DFT results

trigonal HfZr2N3 in P-3m1, trigonal; DFT-r2SCAN; ρ_calc 9.37 g/cm3; energy above the lowest-energy combination of other phases 39 meV per atom; E_coh per atom 7.28 eV/atom; D(E_F) 0.32 per eV per atom
cubic GdCu6O8Cl in Fm-3m, cubic; DFT-r2SCAN; ΔH_f -1.25 eV/atom
MnCo3Ga4 in P4/mmm; DFT-r2SCAN; highest magnetic moment on any atom 3.19 μ_B; J_s 0.26 T; Fermi-level spin polarization magnitude 18 %; ferromagnetic stabilization energy relative to the lowest competing magnetic order 11 meV per magnetic atom
rhombohedral In6Se3S2 in R-3m, rhombohedral; r2SCAN+rVV10; V/N 25.1 Å3/atom
monoclinic AgCdGaTe3 in Cm, monoclinic; r2SCAN+rVV10; ρ_calc 5.88 g/cm3; energy above the lowest-energy combination of other phases 22 meV per atom; E_coh per atom 2.86 eV/atom
trigonal Y2In2Se5(01-13) in P3m1, trigonal; r2SCAN+rVV10 (remark: may be polar); surface energy σ 0.57 J/m²
orthorhombic BaSr2Ga4 in Immm, orthorhombic; DFT-r2SCAN; ρ_calc 4.63 g/cm3; energy above the lowest-energy combination of other phases 31 meV per atom; E_coh per atom 2.94 eV/atom; D(E_F) 0.75 per eV per atom
Hf2Si in I4/mcm; DFT-r2SCAN; ΔH_f -0.79 eV/atom; vs measured: formation enthalpy = -188.3 kJ/mol
hexagonal Rb2Te2 in P-62m, hexagonal; r2SCAN+D3; V/N 46.8 Å3/atom
SrCaMgP2 in Cmc21; Slack's formula on r2SCAN+rVV10's elastic constants; lattice thermal conductivity estimated with the Slack equation at 300 K 8.81 W/m-K
rhombohedral Sb4As3 in R-3m, rhombohedral; r2SCAN+rVV10, from the Fermi surface; average plasma frequency ω_p 2.07 eV
orthorhombic BaIn4Se7 in Pmn2_1, orthorhombic; r2SCAN+rVV10; maximum directional lattice thermal conductivity at 300 K from the Boltzmann transport equation with r2SCAN 0.47 W/m-K